First-principles data

compound & space group & system & theory & remark & result \\
\hline
CHCC adsorbed on Al-terminated θ-CuAl2(001) & - & - & RPBE//rev-vdW-DF2 & the same calculation in rev-vdW-DF2 missed its lab check; the surface itself rearranges & formation energy w.r.t. CH$_{4}$(g) + H$_{2}$(g) 5.15 eV \\
the gas-phase dissociative electron attachment e⁻ + GeH3(SMe) → GeH3 + SMe⁻ & - & - & r²SCAN-D4//ωB97X-D3(BJ) & not checked against measurements & thermodynamic threshold energy at 0 K 1.31 eV \\
Hf2Si & I4/mcm & interstitial Si & r²SCAN + transition-state theory with r²SCAN vibrations & this method missed its lab check on diffusion in compounds & log10 of the defect diffusion coefficient along the c axis in cm²/s at 300 °C -7.1 \\
TaHCp2 adsorbed on Si-terminated TaSi2(10-12) & - & - & rev-vdW-DF2 & this method missed its lab check & formation energy relative to Ta(s), CH$_{4}$(g) and H$_{2}$(g) 9.33 eV \\
clean Si$_{0.75}$Ge$_{0.25}$(001)-(2×1) surface & - & reaction PH3(g) → PH2* + H* (dissociative adsorption) at the two atoms of one dimer (bare Si and bare Si), 2.41 nm² slab cell & r²SCAN+rVV10 & one random arrangement of the alloy & transition-state interatomic distance of the P–Si bond made in the reaction 2.28 angstrom; transition-state interatomic distance of the H–Si bond made in the reaction 2.05 angstrom; TS bond length of the P–H bond that is cleaved 1.57 angstrom; lower bound on the magnitude of the imaginary frequency at the transition state 916 cm-1 \\
clean (0001) surface of ruthenium & - & reaction [C6H5N]H* + SiH(NMe2)3 → [C6H5N]SiH(NMe2)2* + HNMe2 (SiH(NMe2)3 = tris(dimethylamino)silane) at a full inhibitor layer of aniline (bound by aniline → C6H6N* + ½ H2; 1.9 per nm²), lateral cell area: 1.57 nm² & rev-vdW-DF2//r²SCAN+rVV10 & not checked against measurements & apparent barrier (transition state vs. separated reactants) 0.39 eV; activation energy from the adsorbed state 1.18 eV \\
glassy In$_{2}$O$_{3}$ & - & In atom (bonded to 6 O; to 5 O without the defect; 2.65 Å from the defect) at interstitial H (charge -1; as a hydroxyl; nearest metals In at 2.6 Å, In at 2.6 Å, In at 2.8 Å, In at 2.9 Å and In at 3.0 Å) & LAK on r²SCAN geometries & such values missed their lab check, which had only other elements; a learned potential made the glass; it may ionize in a larger cell; metals trap two of the electrons, and in HSE06 such forms are almost never as stable as charge +1; includes a lasting rearrangement of the glass & ¹¹⁵In NQCC (C_Q) -290 MHz \\
monolayer of NbOBr$_{2}$ isostructural with NbOI$_{2}$ & - & with +4% biaxial strain applied, after relaxing an initially polar structure & HSE06 on r²SCAN+rVV10 geometries & not checked against measurements & 2D in-plane polarisation 212 pC/m; mean effective charge of a metal cation over its polar off-centre shift 8.2 e \\
Cl substituting for Ru at the Σ5 (210)[001] symmetric tilt grain boundary in CsCl-type RuAl & - & 2.51 solute atoms per nm² & r²SCAN + Landauer transport & this method missed its lab check on pure metals' clean boundaries; the solute changed the boundary's structure; may not be converged & additional specific resistance due to the solute -0.040 fΩ m²; areal resistance 1.77 fΩ m²; ⟨R⟩, average electron reflection probability 70.3 %; Landauer conductance per unit area 0.3970 ×10¹⁵ S/m² \\
aqueous C3H5N2⁺ & - & singlet, protonated at ring N ×2; ligand, in any protonation state: pyrazole & B3LYP-D4/C-PCM with 12 explicit outer waters & a structure keeps a stray imaginary mode & mean H-bond count with outer waters (solute as donor) 2; mean number of H-bonds accepted by the solute from the outer waters 0.0 \\
cobalt disilicide (CoSi$_{2}$) & No. 225 & brittle cleavage parallel to the (100) crystallographic plane, fluorite structure, cleaved between atomic planes 1.33 Å apart, one face Co-terminated and the other Si-terminated & DFT-r2SCAN & - & surface broken bond density D$_{b}$ 42.5 per nm²; longitudinal modulus along the plane normal 267 GPa \\
Ti atom occupying an Ru site in amorphous Ru$_{37}$Ta$_{37}$N$_{26}$ & - & mean across local environments, one per site & RPBE on r²SCAN geometries & not checked against measurements; a learned potential made the glass; some hops differ from the host atom's; only 1 site gave a value; sites were chosen for an easy hop of the host's atom & E$_{b}$(solute–V_Ru), neighbouring pair, positive for attraction 0.28 eV; activation energy of the vacancy hop relative to that of Ru itself (difference in barriers minus vacancy binding) -1.52 eV \\
amorphous InGaZnO$_{4}$ with 6.9 OH groups/nm² & - & surface O atom (bonded to Ga and In, and to Zn of the adsorbate; 2.2 Å below the adsorbate-free surface's top heavy atom) beside intact adsorbed ZnCl2, areal coverage of 0.86 per square nanometer & r²SCAN+rVV10 & one small patch, and a learned potential made the glass; the surface is metastable, as it has a lower form; a bond of the surface opens & bonded O–Ga distance 1.83 angstrom; bonded O–In distance 2.10 angstrom; O(surface)-Zn(adsorbate) bond distance 1.93 angstrom \\
SiF$_{3}$I–TiSi$_{2}$(131) adsorption system (Strukturbericht C54 substrate, Si/Ti termination, Miller indices in the a < b < c setting) & - & - & r²SCAN+rVV10//rev-vdW-DF2 & the same calculation in rev-vdW-DF2 missed its lab check & binding energy to the surface (negative if bound) -0.95 eV; energy of formation from HF(g), SiH$_{4}$(g), HI(g) and H$_{2}$(g) -5.68 eV \\
aqueous Ge-Te scission with HBr as the etching species (GeH$_{2}$(OH)-TeGeH$_{3}$ cluster for GeTe) & - & 1 M pre-complexed etchant, +3 explicit H2O, direct reaction, no adduct formed & LC-ωPBE-D3(BJ)/SMD//B3LYP-D4 & this method missed its lab check; the change with temperature is unreliable; the vibrations don't confirm a saddle & log10 of the Eyring rate constant per bond (s⁻¹) at 80 °C and 1 M preassociated etchant 2.2 \\
gas-phase reaction TiCl3(NHtBu) → TiCl3 + NHtBu & - & - & ωB97M-V//PBE0-D3(BJ) & not checked against measurements; unsure, as CCSD(T) disagrees & reaction enthalpy for bond cleavage at 298 K 304.8 kJ/mol; ΔG$_{r}$ at 298 K and 1 bar 250 kJ/mol; ΔG$_{r}$ at 500 K and 1 bar 211 kJ/mol; ΔG$_{r}$ at 700 K and 1 bar 173 kJ/mol \\